Computed values

r2SCAN gives RhPt4Cu7 in #164 a PDOS(E_F) of rhodium 4d orbitals per eV per atom of Rh of 1.49, a PDOS(E_F) of platinum 5d orbitals per eV per atom of Pt of 0.50 and a PDOS(E_F) of copper 3d orbitals per eV per atom of Cu of 0.14.

r2SCAN predicts that YSc3Se2 in #12 has a Fermi-level density of states of 0.43 per eV per atom.

r²SCAN+rVV10 predicts that CaAsSe3 in P1 has a band gap pressure coefficient of -110 meV/GPa, a calculated derivative of the band gap with respect to ln V of 2.60 eV, a calculated dE_g^dir/d ln V of 2.08 eV and a bulk modulus of 23.6 GPa.

r²SCAN+rVV10 gives NaNpH2Cl8 in P-1 an unsigned on-site spin magnetic moment (Np, w/ SOC) of 1.97 μ_B and a net spin moment with SOC of 1.88 μB per formula unit.